Simulation summary

PET-OMat-S (machine-learned potential) predicts that inverse Heusler Fe<sub>2</sub>NiAl has a ΔE<sub>f</sub> of -0.28 eV per atom. HSE06 predicts that Pt2B [P4/mmm] has a calculated band gap of 0.00 eV.